The (201) surface of PaSc3Os4 [P4/mmm] was studied in r²SCAN, where its surface energy equals 2.26 J/m2. Within HSE, NaNdBr4 [P2/c] (remark: 4f levels left out) is found to have a calculated band gap of 4.84 eV. Within DD-r²SCANH with spin-orbit coupling, zinc-blende BePo [F-43m] is found to have an excess of the least direct gap over the band gap by DD-r2SCANH of 0.25 eV. CsCo3O6 [C2/m] was studied in r²SCAN, where its shear modulus equals 31 GPa and its Young's modulus equals 82 GPa. Cu2CdSiSe4 [I-42m] was studied in r²SCAN, where its density equals 5.41 g/cm³, its energy above competing phases equals -3 meV/atom and its cohesive energy equals 3.43 eV/atom. corundum-type Lu2S3 was studied in r²SCAN, where its bulk modulus equals 82 GPa. Within r²SCAN, Ca2La2MgTi3O12 [P-1] is found to have an electronic permittivity by r2SCAN of 5.12. Sr2CaSi2N2 [P21/m] was studied in r²SCAN, where its plasma energy in r2SCAN equals 2.32 eV, its resistivity at 300 K of a square wire 8 nm wide in r2SCAN equals 16.7 μΩ cm, its phonon-limited resistivity at 77 K by Ziman's formula in r2SCAN equals 3.67 μΩ cm, its Drude lifetime of the electrons at 300 K in r2SCAN equals 28.0 fs, its rise of the phonon-limited resistivity with temperature at 300 K in r2SCAN equals 0.414 % per K and its ratio of the highest to the lowest resistivity by direction equals 85.82. a (100)-oriented CaFe2O4-type BaLa2O4 surface was studied in r²SCAN+rVV10, where its surface energy equals 0.97 J/m2. Within r²SCAN, ScTi9N9 [P-1] is found to have a net moment of 0.00 μB/atom. ordered In0.5Al0.5Te [I4/mcm] was studied in HSE, where its energy of formation equals -0.48 eV/atom. Within r²SCAN, RaCa2Y6O12 [P-6] is found to have a density of 5.56 g/cm³, an energy above competing phases of 35 meV/atom and a cohesive energy of 6.66 eV/atom.